bare Cu(111), one impact of a neutral 25 eV H atom, incident along the normal, on a line that passes 0.71 Å from Cu at the top and 1.90 Å from Cu at the top, slab at 0 K by r²SCAN molecular dynamics (remark: not checked against measurements; the slab is thin for this impact; one trajectory, not a mean; leaves out the loss to the electrons, which may be larger) => exit angle of the transmitted H (from the normal) 4 degrees, scattering angle of the transmitted H (from its incident direction) 4 degrees